Simulation summary

[r²SCAN+U] Bi2NiRuO6 (P21/c): formation energy = -1.3 eV/atom
[r²SCAN+rVV10] rhombohedral Cs3La3PuTe8 (R-3m): field gradient Vzz (Cs) = -7.96 ×10²¹ V/m², field gradient's asymmetry (Cs) = 0.33, quadrupole coupling size (Cs) = 0.660 MHz, highest NQR line (Cs) = 0.140 MHz, field gradient Vzz (La) = 3.07 ×10²¹ V/m², field gradient's asymmetry (La) = 0.19
[r2SCAN] rhombohedral Np2H4S (R-3m): mean Bader charge (Np) = 1.82 e, mean Bader charge (H) = -0.60 e, mean Bader charge (S) = -1.27 e
[r2SCAN] Sc3Ni4Sn2 (P-3m1): colour CIELAB (L*) = 72, colour CIELAB (a*) = 4, colour CIELAB (b*) = -1, colour CIELAB (C*) = 4
[r²SCAN+U] rhombohedral SrWF6 (R-3): formation energy = -3.3 eV/atom
[r2SCAN] trigonal SrMgPt2Ga2 (P-3m1): colour CIELAB (L*) = 84, colour CIELAB (a*) = -10, colour CIELAB (b*) = 17, colour CIELAB (C*) = 20
[r2SCAN] monoclinic LaCuMgS3 (P2_1/m): hole mass (along b) = 0.61 m_e, hole mass (at 2° from a) = 5.8 m_e
[r2SCAN] MgPdSi (P21/c): shear modulus = 35.6 GPa, Young's modulus = 95.6 GPa, Poisson ratio = 0.34, density = 5.36 g/cm³, hydrostatic bulk modulus = 102 GPa, universal anisotropy index = 0.66
[HSE06] cubic Ce2U2O7 (Fd-3m): sizes of the largest moments within atomic spheres (U) = 1.64 μB, sizes of the largest moments within atomic spheres (Ce) = 0.95 μB
[r2SCAN] tetragonal MgV2Ni9 (P4/mmm): interband ε2 (0.5 eV) = 35, interband ε2 (0.75 eV) = 62, interband ε2 (1 eV) = 60, interband ε2 (1.25 eV) = 59, interband ε2 (1.5 eV) = 55, interband ε2 (2 eV) = 43
[r2SCAN] Ti4RhIr (P4/mmm): volume = 15 Å³/atom
[r²SCAN+U] monoclinic Sr2VO(AsO4)2 (Cc): effective density of valence states at 300 K = 8.3e+20 per cm³, distance to the next valence band of its spin = 0.00 eV, distance to the valence top of the other spin = 1.17 eV
[r²SCAN+rVV10 shifted to the HSE06 gap] tetragonal NbP2Se8 (P-4n2): refractive index at 589 nm (across c) = 3.16, refractive index at 589 nm (along c) = 2.76
[r2SCAN] Sr3ZnIn (Cmcm): permittivity at 633 nm (ε1) = -7.9, permittivity at 633 nm (ε2) = 9.0
[r²SCAN+rVV10] triclinic C10H24AlNO (P-1): formation energy = -0.2 eV/atom
[r²SCAN+rVV10] monoclinic Ba2GaSiP (P2_1/m): distance to the next valence band = 0.44 eV
[r2SCAN] monoclinic Na4PbPd3O8 (C2/m): energy above hull = 61 meV/atom, cohesive energy = 3.77 eV/atom, density = 6.16 g/cm³, formation energy with spin-orbit coupling = -1.124 eV/atom
[r2SCAN] triclinic SrOsF6 (P-1): mean Bader basin volume (Sr) = 16.6 Å³, mean Bader basin volume (Os) = 11.9 Å³, mean Bader basin volume (F) = 12.6 Å³
[r2SCAN] tetragonal MgZrRh2 (P4/mmm): unscreened plasma energy of free electrons = 3.19 eV, lowest plasmon = 12.63 eV, plasmonic quality −ε1/ε2 at 633 nm = 0.19, sunlight absorbed by an opaque piece = 43 %, daylight through a 10 nm film = 31 %, width of hyperbolic range = 0.00 eV
[r²SCAN+rVV10] FeIn2Te4 (I-42m): electron mass (in the ab plane) = 0.42 m_e, electron mass (along c) = 0.38 m_e
[r2SCAN] monoclinic NaPuO4 (P2_1/c): electron mass (along c) = 2.2 m_e, electron mass (along b) = 2.7 m_e
[r2SCAN] LuNi4Sn (F-43m): mean Bader basin volume (Lu) = 13.0 Å³, mean Bader basin volume (Ni) = 12.9 Å³, mean Bader basin volume (Sn) = 18.6 Å³
[r2SCAN] tetragonal La2Ni4Ge3Si (P-4m2): formation energy = -0.7 eV/atom
[HSE06] triclinic Ba2Cu7(AsO4)6 (P-1): sizes of the largest moments within atomic spheres (Cu) = 0.78 μB
[r2SCAN] CoPd6Au (P4/mmm): nearest neighbours (Co–Pd) = 2.70 Å, nearest neighbours (Pd–Pd) = 2.70 Å, nearest neighbours (Pd–Au) = 2.76 Å
[r2SCAN] tetragonal Ag9Ga2Sn (P4/mmm): unscreened plasma energy of free electrons = 7.39 eV, least unscreened plasma energy over polarisations = 6.82 eV, plasmonic quality −ε1/ε2 at 633 nm = 3.8, sunlight absorbed by an opaque piece = 17 %, daylight through a 10 nm film = 46 %, width of hyperbolic range = 0.00 eV
[r²SCAN+rVV10] orthorhombic C4H10AuO2PSe2 (Iba2): mean electron effective mass = 5.00 m_e
[r²SCAN+U] monoclinic YBiFe6(BO3)8 (P2): formation energy = -2.3 eV/atom
[r²SCAN+rVV10 shifted to the HSE06 gap] triclinic InAsSe3S (P1): refractive index at 589 nm (at 43° from b) = 2.86, refractive index at 589 nm (at 33° from a) = 2.98, refractive index at 589 nm (at 56° from c) = 3.14
[r2SCAN] tetragonal Ba3Ir4Si16 (I4/mmm): states at Fermi level with spin-orbit coupling = 0.54 per eV per atom
[r2SCAN] trigonal Fe25Si9 (P-3): states at the Fermi level = 0.58 per eV per atom
[r2SCAN] Ac3Al2RhO9 (P-3m1): r2SCAN gap without the coupling = 2.17 eV